Simulation summary

r2SCAN run on Sc2N4S (Fd-3m) finished: enthalpy of formation = -0.70 eV/atom
r2SCAN run on L12 Cu3Au finished: enthalpy of formation = -0.04 eV/atom [expt.: formation enthalpy = -26.8 kJ/mol, or -0.0694 eV/atom (L12)]
r2SCAN run on Au4Be3 (I4/mmm) finished: enthalpy of formation = -0.11 eV/atom
r2SCAN+rVV10 run on chalcopyrite ZnSiAs2 (I-42d) finished: enthalpy of formation = -0.27 eV/atom [expt.: formation enthalpy = -92.9 kJ/mol]
r2SCAN run on Cu3ZnRe6AsTe3S7 (R3c) finished: enthalpy of formation = -0.36 eV/atom
r2SCAN+rVV10 run on Zr2RhPtCuSn2 (R3m) finished: enthalpy of formation = -0.81 eV/atom
r2SCAN run on SnNb2O6 (Pbcn) finished: enthalpy of formation = -2.52 eV/atom
HSE06+D3 run on Ag2HgSiSe3S (Cm) finished: enthalpy of formation = -0.34 eV/atom
r2SCAN+D4 run on SbBrF2 (P2_1/c) finished: enthalpy of formation = -1.84 eV/atom
r2SCAN+rVV10 run on Si3As4O12 (C2) finished: enthalpy of formation = -2.10 eV/atom
r2SCAN run on PdGe4 (Ccce), NM calculation finished: enthalpy of formation = 0.07 eV/atom
r2SCAN run on NaSnSi2As3 (P6_3) finished: enthalpy of formation = -0.09 eV/atom
r2SCAN+rVV10 run on Zn2GaAl (R3m) finished: enthalpy of formation = 0.06 eV/atom
r2SCAN run on ZrSn2O6 (Pnnm) finished: enthalpy of formation = -2.47 eV/atom
r2SCANh run on CaCr2O7 (P2_1) finished: enthalpy of formation = -2.02 eV/atom
r2SCAN+U run on KCu3O2 (I41/acd) finished: enthalpy of formation = -0.84 eV/atom